First-principles data

MgZnSe2 [R3m, no. 160], biaxial ε_∥ = +1.5%, (0001) plane | DFT-LDA | lowest optical phonon at the zone centre (negative if imaginary): 53.22 cm⁻¹
LiFeHf2O6 [R3, no. 146] | PET-OMat-S (machine-learned potential) | lowest optical phonon at the zone centre (negative if imaginary): 114.6 cm⁻¹
GaAl2Sb3 [I-4m2, no. 119] | DFT-LDA | lowest optical phonon at the zone centre (negative if imaginary): 56.66 cm⁻¹
B2NP [R3m], +1% biaxial strain in the (0001) plane | GFN1-xTB (tight binding) | lowest optical phonon at the zone centre (negative if imaginary): 281.2 cm⁻¹
YGe2TaO8 [I-4m2, no. 119] | MACE-MPA-0 (machine-learned potential) | lowest optical phonon at the zone centre (negative if imaginary): 98.10 cm⁻¹
ZnSiN2 [R3m, no. 160], biaxial ε_∥ = -1%, (0001) plane | DFT (PBE) | lowest optical phonon at the zone centre (negative if imaginary): 163.4 cm⁻¹
Ta3Mo [P4/mmm, no. 123], biaxial ε_∥ = -1.5%, (001) plane | EAM (force field) | lowest optical phonon at the zone centre (negative if imaginary): 84.55 cm⁻¹
PtAu [P4/mmm, no. 123], biaxial ε_∥ = +1%, (110) plane | EAM (force field) | lowest optical phonon at the zone centre (negative if imaginary): 92.74 cm⁻¹
Si3C2Ge [I-4m2] | DFT-LDA | lowest optical phonon at the zone centre (negative if imaginary): 132.4 cm⁻¹
GeSi3O8 [Cmmm, no. 65], biaxial ε_∥ = -3%, (010) plane | DFT (PBE) | lowest optical phonon at the zone centre (negative if imaginary): 173.8 cm⁻¹
Co2RuSi [Fm-3m], on the lattice of Co2FeSi | MACE-MPA-0 (machine-learned potential) | lowest optical phonon at the zone centre (negative if imaginary): 142.2 cm⁻¹
BAs [P63/mmc, no. 194], biaxial ε_∥ = -1%, (0001) plane | r2SCAN+rVV10 | lowest optical phonon at the zone centre (negative if imaginary): 27.30 cm⁻¹